Simulation summary

formula & symmetry & case & functional & remark & result \\
\hline
tetragonal GeSi$_3$O$_8$ & P$\bar{4}$m2 & at p = 6 GPa & PBE & - & a-axis lattice constant 5.285 Å; unit cell dimension c 7.519 Å; density ρ 2.253 g cm⁻³; average nearest-neighbor distance ⟨d$_{NN}$⟩ 1.603 Å; shortest Ge–X distance (X in the first shell) 1.698 Å; maximum first-shell bond length around germanium 1.698 Å \\
cubic PbZrO3 & Pm-3m & - & PBE0@PBE & - & computed minimum direct energy gap 4.178 eV \\
hexagonal LaLi$_2$ & P6/mmm & - & PBEsol & - & E$_f$ 0.13 eV per atom \\
cubic Nd$_2$V$_2$O$_7$ & Fd$\bar{3}$m & -1.5% biaxial strain parallel to (001) & PBEsol & - & cell volume per atom 11.5 Å3/atom \\
GeBiSbTe4 & I-4m2 & - & LDA & without LO-TO splitting & highest optical phonon frequency at Γ 111 cm^-1 \\
Ba2SrPbHf4O12 & I4/mmm & -1.6% uniaxial strain along [100] & HSE06@PBE & - & computed minimum direct energy gap 5.490 eV \\
orthorhombic GeSi$_2$O$_6$ & C222 & - & PBE & doubtful & shortest Ge–X distance (X in the first shell) 1.759 Å; maximum first-shell bond length around germanium 1.759 Å \\
rhombohedral GaAlP$_2$ & R3m & - & PBEsol & - & cell volume per atom 20.3 Å3/atom \\